Computed values

## CsPO₃ (C222₁)
r²SCAN0 results
volume: 19 Å³/atom

## FeIr (Pm3̄m)
DFT-r2SCAN results
density: 15.43 g/cm³
energy above competing phases: -58 meV/atom
cohesive energy: 6.08 eV/atom
states at Fermi level: 0.24 per eV per atom